Simulation summary

When Al₂AsGaN₂ in P2₁ is calculated with PBE+D3(BJ), the electron effective mass m* is 0.18 m₀. When LaNaOSe in R3m is calculated with PBE, the electron effective mass m* is 0.44 m₀. When Ga8AlInAs10 in P-4 is calculated with PBEsol, the electron effective mass m* is 0.03 m₀. We ran mBJ on AlInO₁₈P₆ in P1 and found that its electron effective mass m* is 0.89 m₀. When pyrochlore Lu₂O₇Zr₂ in Fd-3m is calculated with r2SCAN+rVV10, the electron effective mass m* is 0.59 m₀. We ran LDA on Bi₂Sb₂SeTe₅ in Cm and found that its electron effective mass m* is 0.12 m₀. When InN₂OP in Cm is calculated with revPBE, the electron effective mass m* is 0.38 m₀. We ran rev-vdW-DF2 on perovskite barium zirconium sulfide in Pnma and found that its electron effective mass m* is 0.28 m₀. When Mg2Zn3Cd3O8 in Pm is calculated with WC, the electron effective mass m* is 0.14 m₀. When HgMgS₆Si₂ in R3 is calculated with WC, the electron effective mass m* is 0.42 m₀. We ran PW91 on Cl₃Cs₂HgI₃Pd in Fmm2 and found that its electron effective mass m* is 1.00 m₀. When V2WO8 in P2 is calculated with PBEsol (remark: doubtful: it relaxed to a cell whose proportions differ from the given one's by over 8%), the electron effective mass m* is 0.76 m₀. We ran LDA on a sheet of β-GaSe in P63/mmc (3 layers) and found that its electron effective mass m* is 0.13 m₀. We ran AM05 on Al₂GaInN₅Sc in Cm and found that its electron effective mass m* is 0.31 m₀. When AgAs₄Au₃O₁₂ in C2 is calculated with PBE, the electron effective mass m* is 0.72 m₀. We ran r2SCAN on VCoSi in F-43m and found that its electron effective mass m* is 0.38 m₀. When IrSSb in Pmn2₁ is calculated with LDA (remark: doubtful), the electron effective mass m* is 0.49 m₀. We ran LDA on a two-dimensional structure of S₆Sn₂Ti in C2/m (1-layer-thick film) and found that its electron effective mass m* is 0.69 m₀. We ran LDA on ZnSiN₂ (zinc silicon nitride) in R3m and found that its electron effective mass m* is 0.23 m₀. When Mg₃N₈Si₄Zn in P1 is calculated with optB88-vdW, the electron effective mass m* is 0.35 m₀. When Cd12S10TeSe in P1 is calculated with PBEsol, the electron effective mass m* is 0.10 m₀. When AlAs₂Ga₂Sb in Pmn2₁ is calculated with PBEsol, the electron effective mass m* is 0.04 m₀. We ran LDA on a two-dimensional structure of Bi₂Te₃ (bismuth telluride) in R-3m (2 layers thick) and found that its electron effective mass m* is 0.08 m₀. When a two-dimensional structure of GaIn₃Se₄ in Pm (2 layers thick) is calculated with optB88-vdW, the electron effective mass m* is 0.15 m₀. When Li₄SiO₄ (lithium orthosilicate) in Cmcm is calculated with PBE, the electron effective mass m* is 0.62 m₀. When S₅SeSn₃ in Cm is calculated with PBE+D3(BJ) (remark: doubtful), the electron effective mass m* is 0.36 m₀. We ran PBE on LaNbO₇Y₂ in Cmcm (remark: doubtful) and found that its electron effective mass m* is 1.61 m₀. We ran r2SCAN on SnHfGe2O8 in P2 and found that its electron effective mass m* is 0.31 m₀. We ran LDA on C₂GeSi₃ in C222₁ (remark: doubtful: the gap is so narrow that the bands may be inverted) and found that its electron effective mass m* is 0.23 m₀. We ran r2SCAN on CdIn₄O₈Zn in F-43m and found that its electron effective mass m* is 0.19 m₀. We ran PBEsol on Al₄As₃O₁₆P in I-4 and found that its electron effective mass m* is 0.64 m₀. We ran PBE on Al₂Ga₄InN₈Sc in I-4m2 and found that its electron effective mass m* is 0.19 m₀.